[transition-state theory with Eckart tunneling on PBE0-D3(BJ)//ωB97X-D3(BJ)] the gas-phase protolysis Pt(MeCp)(CH3)3 + H2O2 → Pt(MeCp)(CH3)2(OOH) + CH4 (remark: the same calculation in ωB97M-V missed its lab check on rates): log₁₀ of the rate coefficient in cm³ molecule⁻¹ s⁻¹ at 100 °C in the high-pressure limit = -35.7, log₁₀ of the rate coefficient in cm³ molecule⁻¹ s⁻¹ at 200 °C in the high-pressure limit = -31.4, log₁₀ of the rate coefficient in cm³ molecule⁻¹ s⁻¹ at 300 °C in the high-pressure limit = -28.5, log₁₀ of the rate coefficient in cm³ molecule⁻¹ s⁻¹ at 400 °C in the high-pressure limit = -26.4
[transition-state theory with Eckart tunneling on r2SCAN-D4//ωB97X-D3(BJ)] the gas-phase ligand exchange Co(CH2CHCH2)(CO)3 + SiH2Cl2 → CoH(CO)3 + SiHCl2CH2CHCH2 (remark: not checked against measurements; part of the path wasn't followed, so the barrier may be higher): log₁₀ of the rate coefficient in cm³ molecule⁻¹ s⁻¹ at 100 °C in the high-pressure limit = -31.3, log₁₀ of the rate coefficient in cm³ molecule⁻¹ s⁻¹ at 200 °C in the high-pressure limit = -27.8, log₁₀ of the rate coefficient in cm³ molecule⁻¹ s⁻¹ at 300 °C in the high-pressure limit = -25.6, log₁₀ of the rate coefficient in cm³ molecule⁻¹ s⁻¹ at 400 °C in the high-pressure limit = -24.0
[transition-state theory with Eckart tunneling on r2SCAN-D4//ωB97X-D3(BJ)] abstraction HfF4(g) + SiH3(g) → HfF3(g) + SiH3F(g) (remark: not checked against measurements; strong spin-orbit coupling is left out): log₁₀ of the rate coefficient in cm³ molecule⁻¹ s⁻¹ at 100 °C in the high-pressure limit = -17.7, log₁₀ of the rate coefficient in cm³ molecule⁻¹ s⁻¹ at 200 °C in the high-pressure limit = -16.6, log₁₀ of the rate coefficient in cm³ molecule⁻¹ s⁻¹ at 300 °C in the high-pressure limit = -15.9, log₁₀ of the rate coefficient in cm³ molecule⁻¹ s⁻¹ at 400 °C in the high-pressure limit = -15.3
[transition-state theory with Eckart tunneling on PBE0-D3(BJ)//ωB97X-D3(BJ) (ωB97X-V for some structures)] gas-phase oxidative addition of NH3 to NiCl2 to form NiH(NH2)Cl2 (remark: the same calculation in ωB97M-V missed its lab check on rates; needs a change of spin, so may be far slower; may be far slower at low pressure; the pair may be trapped as a complex): log10 of the high-pressure rate constant k∞ (cm³ molecule⁻¹ s⁻¹) on the singlet potential energy surface at T = 100 °C = -42.4, log10 of the high-pressure rate constant k∞ (cm³ molecule⁻¹ s⁻¹) on the singlet potential energy surface at T = 200 °C = -36.1, log10 of the high-pressure rate constant k∞ (cm³ molecule⁻¹ s⁻¹) on the singlet potential energy surface at T = 300 °C = -32.0, log10 of the high-pressure rate constant k∞ (cm³ molecule⁻¹ s⁻¹) on the singlet potential energy surface at T = 400 °C = -29.0
[transition-state theory with Eckart tunneling on PBE0-D3(BJ)//ωB97X-D3(BJ)] oxidative addition reaction Ir(acac)(CO)2 + H2 → IrH2(acac)(CO)2 in the gas phase, acac: acetylacetonate (remark: the same calculation in ωB97M-V missed its lab check on rates; may be far slower at low pressure): log₁₀ of the rate coefficient in cm³ molecule⁻¹ s⁻¹ at 100 °C in the high-pressure limit = -25.3, log₁₀ of the rate coefficient in cm³ molecule⁻¹ s⁻¹ at 200 °C in the high-pressure limit = -22.4, log₁₀ of the rate coefficient in cm³ molecule⁻¹ s⁻¹ at 300 °C in the high-pressure limit = -20.4, log₁₀ of the rate coefficient in cm³ molecule⁻¹ s⁻¹ at 400 °C in the high-pressure limit = -19.1
[transition-state theory with Eckart tunneling on PW6B95-D3(BJ)//ωB97X-D3(BJ)] gas-phase insertion Pt(CH3)2(cod) + SiCl2 → Pt(SiCl2CH3)(CH3)(cod), cod: 1,5-cyclooctadiene (remark: the same calculation in ωB97M-V missed its lab check on rates; overstated, as the saddle lies below the reactants; may be far slower at low pressure): log₁₀ of the rate coefficient in cm³ molecule⁻¹ s⁻¹ at 100 °C in the high-pressure limit = -9.7, log₁₀ of the rate coefficient in cm³ molecule⁻¹ s⁻¹ at 200 °C in the high-pressure limit = -10.4, log₁₀ of the rate coefficient in cm³ molecule⁻¹ s⁻¹ at 300 °C in the high-pressure limit = -11.3, log₁₀ of the rate coefficient in cm³ molecule⁻¹ s⁻¹ at 400 °C in the high-pressure limit = -12.0
[transition-state theory with Eckart tunneling on PW6B95-D3(BJ)//ωB97X-D3(BJ)] the gas-phase addition MoO2Br2 + HI → MoO(OH)Br2I (remark: not checked against measurements; part of the path wasn't followed, so the barrier may be higher; may be far slower at low pressure): log₁₀ of the rate coefficient in cm³ molecule⁻¹ s⁻¹ at 100 °C in the high-pressure limit = -21.8, log₁₀ of the rate coefficient in cm³ molecule⁻¹ s⁻¹ at 200 °C in the high-pressure limit = -20.1, log₁₀ of the rate coefficient in cm³ molecule⁻¹ s⁻¹ at 300 °C in the high-pressure limit = -19.0, log₁₀ of the rate coefficient in cm³ molecule⁻¹ s⁻¹ at 400 °C in the high-pressure limit = -18.2
[transition-state theory with Eckart tunneling on PW6B95-D3(BJ)//ωB97X-D3(BJ)] vapor-phase conversion of SiCl4 and SiH4 into SiHCl3 and SiH3Cl by exchange of ligands (remark: not checked against measurements): log₁₀ of the rate coefficient in cm³ molecule⁻¹ s⁻¹ at 100 °C in the high-pressure limit = -37.8, log₁₀ of the rate coefficient in cm³ molecule⁻¹ s⁻¹ at 200 °C in the high-pressure limit = -32.5, log₁₀ of the rate coefficient in cm³ molecule⁻¹ s⁻¹ at 300 °C in the high-pressure limit = -29.0, log₁₀ of the rate coefficient in cm³ molecule⁻¹ s⁻¹ at 400 °C in the high-pressure limit = -26.6
[transition-state theory with Eckart tunneling on ωB97M-V//ωB97X-D3(BJ)] gas-phase reaction MoH2Cp2 + Si(NH2)4 → MoH(NH2)Cp2 + SiH(NH2)3, second reactant: a molecular model of an amino group; surface modeled: silicon nitride (remark: not checked against measurements): log₁₀ of the rate coefficient in cm³ molecule⁻¹ s⁻¹ at 100 °C in the high-pressure limit = -48.0, log₁₀ of the rate coefficient in cm³ molecule⁻¹ s⁻¹ at 200 °C in the high-pressure limit = -41.2, log₁₀ of the rate coefficient in cm³ molecule⁻¹ s⁻¹ at 300 °C in the high-pressure limit = -36.8, log₁₀ of the rate coefficient in cm³ molecule⁻¹ s⁻¹ at 400 °C in the high-pressure limit = -33.6
[transition-state theory with Eckart tunneling on PBE0-D3(BJ)//ωB97X-D3(BJ)] the gas-phase abstraction SiH2I2 + H → SiHI2 + H2: log₁₀ of the rate coefficient in cm³ molecule⁻¹ s⁻¹ at 100 °C in the high-pressure limit = -10.2, log₁₀ of the rate coefficient in cm³ molecule⁻¹ s⁻¹ at 200 °C in the high-pressure limit = -10.1, log₁₀ of the rate coefficient in cm³ molecule⁻¹ s⁻¹ at 300 °C in the high-pressure limit = -10.0, log₁₀ of the rate coefficient in cm³ molecule⁻¹ s⁻¹ at 400 °C in the high-pressure limit = -10.0
[transition-state theory with Eckart tunneling on r2SCAN-D4//ωB97X-D3(BJ)] vapor-phase conversion of TiI4 and Al(C2H5)3 into Ti(C2H5)I3 and Al(C2H5)2I by exchange of ligands (remark: not checked against measurements; overstated, as the saddle lies below the reactants): log₁₀ of the rate coefficient in cm³ molecule⁻¹ s⁻¹ at 100 °C in the high-pressure limit = -18.1, log₁₀ of the rate coefficient in cm³ molecule⁻¹ s⁻¹ at 200 °C in the high-pressure limit = -17.6, log₁₀ of the rate coefficient in cm³ molecule⁻¹ s⁻¹ at 300 °C in the high-pressure limit = -17.2, log₁₀ of the rate coefficient in cm³ molecule⁻¹ s⁻¹ at 400 °C in the high-pressure limit = -16.9
[transition-state theory with Eckart tunneling on PBE0-D3(BJ)//ωB97X-D3(BJ)] gas-phase reaction Ta((CH3)3CN)(N(CH3)2)3 + N2H4 → Ta((CH3)3CNH)(N(CH3)2)3(NH2NH) (remark: not checked against measurements; may be far slower at low pressure): log₁₀ of the rate coefficient in cm³ molecule⁻¹ s⁻¹ at 100 °C in the high-pressure limit = -20.8, log₁₀ of the rate coefficient in cm³ molecule⁻¹ s⁻¹ at 200 °C in the high-pressure limit = -19.7, log₁₀ of the rate coefficient in cm³ molecule⁻¹ s⁻¹ at 300 °C in the high-pressure limit = -18.8, log₁₀ of the rate coefficient in cm³ molecule⁻¹ s⁻¹ at 400 °C in the high-pressure limit = -18.1